| Formula | Space group | Case | Functional | Remark | Result | expt. |
|---|---|---|---|---|---|---|
| O3Sr | Aea2, #41 | - | r2SCAN | - | enthalpy of formation -1.51 eV/atom | - |
| BCo2 | I4/mcm, #140 | - | r2SCAN | - | average linear CTE at 1000 K 11.1 ppm/K | - |
| Al2BaP2 | P2_1/c, #14 | 600 K | r2SCAN | - | phonon thermal conductivity (κ_ph) 1.7 W m⁻¹ K⁻¹; isotopically pure lattice thermal conductivity 1.7 W m⁻¹ K⁻¹; κ_L at 100 nm grain size 1.2 W m⁻¹ K⁻¹; lattice heat diffusivity 1.0 mm²/s; ρc_v 1.65 MJ/(m³ K); heat-capacity-weighted anharmonic linewidth (% of frequency) 2.9 | - |
| Y2InSbO7 | Imma | - | r2SCAN | - | frequency of the most intense IR-active phonon 381 cm^-1; infrared intensity I_IR of the strongest IR-active phonon 1277 km/mol; total infrared intensity 8589 km/mol; highest infrared-active longitudinal optical mode frequency 795 cm^-1 | - |
| GePtSe4 | C2/m, #12 | 300 K | r²SCAN+rVV10 | - | upper cut-off frequency enclosing 50% of the integrated spectral thermal conductivity κ(ω) 57 cm^-1; upper cut-off frequency enclosing 90% of the integrated spectral thermal conductivity κ(ω) 118 cm^-1 | - |
| CdHg2MgSe4 | I-42m, #121 | mobile electrons | r²SCAN + SOC | The undoped crystal's own electrons and holes change the coefficient by 10 μV/K or more up to 10¹⁸ per cm³ at 900 K, and the second set's often at heavier doping and lower temperature too. Those values hang on the gap, and on giving electrons and holes the same relaxation time. r2SCAN usually makes a gap too narrow. HSE06 gives these bands a gap of 1.03 eV | 300 K Seebeck coefficient when doped to 1e+18 carriers per cubic centimeter -180 μV/K; 300 K Seebeck coefficient when doped to 1e+19 carriers per cubic centimeter -59 μV/K | - |
| La2S5SnZn | Cmc2_1, #36 | hole transport | HSE06 + SOC | - | maximum power factor per unit relaxation time (PF/τ) at 300 K 7.7 ×10¹⁰ W/(m K² s); maximum power factor per unit relaxation time (PF/τ) at 600 K 21 ×10¹⁰ W/(m K² s); maximum power factor per unit relaxation time (PF/τ) at 900 K 29 ×10¹⁰ W/(m K² s) | - |
| CaZnCoF6 | P-31c | - | r²SCAN+U | - | highest phonon frequency ω_max 494 cm^-1; highest LO phonon frequency at Γ 494 cm^-1; mean phonon frequency 256 cm^-1; Debye temperature from the mean lattice vibrational frequency 492 K; largest gap in the phonon spectrum 0 cm^-1; phonon zero-point energy E_ZP 47.7 meV/atom | - |
| MgAuF5 | P-1 | - | r2SCAN | without LO-TO splitting | highest-frequency Γ mode without LO–TO splitting 615 cm^-1 | - |
| K3LiSi4 | Pnma | - | r2SCAN | - | highest infrared-active longitudinal optical mode frequency 498 cm^-1 | - |
| Al2H3O9P3 | P6_3/m, #176 | - | r2SCAN | - | total (electronic + ionic) dielectric constant 5.0 | - |
| Rb2HgO2 | I4/mmm | holes | r²SCAN + SOC | - | 900 K Seebeck coefficient when doped to 1e+18 carriers per cubic centimeter 851 μV/K; 900 K Seebeck coefficient when doped to 1e+19 carriers per cubic centimeter 653 μV/K; 900 K Seebeck coefficient when doped to 1e+20 carriers per cubic centimeter 455 μV/K; 900 K Seebeck coefficient when doped to 1e+21 carriers per cubic centimeter 260 μV/K | - |
| Ca11Al14O32 | C2 | holes | HSE06 + SOC | The holes are so heavy that they may hop rather than move in bands, which the calculation assumes | 600 K Seebeck coefficient when doped to 1e+18 carriers per cubic centimeter 737 μV/K; 600 K Seebeck coefficient when doped to 1e+19 carriers per cubic centimeter 539 μV/K; 600 K Seebeck coefficient when doped to 1e+20 carriers per cubic centimeter 339 μV/K; 600 K Seebeck coefficient when doped to 1e+21 carriers per cubic centimeter 129 μV/K | - |
| Se2Sr3Te | P-3m1, #164 | hole transport | r²SCAN + SOC | - | 300 K Seebeck coefficient when doped to 1e+18 carriers per cubic centimeter 435 μV/K; 300 K Seebeck coefficient when doped to 1e+19 carriers per cubic centimeter 245 μV/K; 300 K Seebeck coefficient when doped to 1e+20 carriers per cubic centimeter 96 μV/K; 300 K Seebeck coefficient when doped to 1e+21 carriers per cubic centimeter 31 μV/K | - |
| ordered Mg0.25Hg0.75Te | P-43m, #215 | hole transport | r²SCAN + SOC | The undoped crystal's own electrons and holes change the coefficient by 10 μV/K or more up to 10¹⁸ per cm³ at 300 K, up to 10¹⁹ at 600 K and up to 10¹⁹ at 900 K, and the second set's often at heavier doping and lower temperature too. Those values, of which some even have their sign reversed, hang on the gap, and on giving electrons and holes the same relaxation time. r2SCAN usually makes a gap too narrow. HSE06 gives these bands a gap of 0.48 eV | maximum power factor per unit relaxation time (PF/τ) at 300 K 5.3 ×10¹⁰ W/(m K² s); maximum power factor per unit relaxation time (PF/τ) at 600 K 15 ×10¹⁰ W/(m K² s); maximum power factor per unit relaxation time (PF/τ) at 900 K 32 ×10¹⁰ W/(m K² s) | - |
| Ca5In2Sb6 | Pbam, #55 | 300 K | r²SCAN+rVV10 | - | κ_L along a 1.1 W m⁻¹ K⁻¹; phonon thermal conductivity along b 1.1 W m⁻¹ K⁻¹; lattice part of the thermal conductivity along c 2.0 W m⁻¹ K⁻¹ | thermal conductivity 1.4 W/(m K) (300 K) |